Crystal	Symmetry	System	Theory	Adsorption energy ΔE_N calculated with HSE06+D4 [eV]
Nb5In2	I4/mmm	(107) slab	the study of adsorption in HSE06+D4 (starting from r²SCAN's structures)	-3.03
Y4CN	R-3m	(0001) slab	the study of adsorption in HSE06+D4 (starting from r²SCAN's structures)	-2.67
rocksalt titanium(III) nitride	-	(100) slab, slab: large	the study of adsorption in HSE06+D4 (starting from r²SCAN's structures)	1.05